BaZnGa (11-20) [P6<sub>3</sub>/mmc, no. 194], film thickness 6.5 Å by HSE06 hybrid DFT (remark: doubtful: it includes the strain energy of another functional's geometry) -> E<sub>surf</sub> 0.64 J/m²
SrRuAlO<sub>6</sub> (11-20) [P312, no. 149], film thickness 10.0 Å by GGA-PBEsol -> E<sub>surf</sub> 0.70 J/m²
triclinic copper(II) tungstate (100), film thickness 13.9 Å by GGA-PBEsol (remark: not the ground state; doubtful) -> E<sub>surf</sub> 2.81 J/m²
Y<sub>5</sub>Bi<sub>4</sub>Se (110) [I4/m, no. 87], film thickness 13.7 Å by r2SCAN meta-GGA -> E<sub>surf</sub> 0.83 J/m²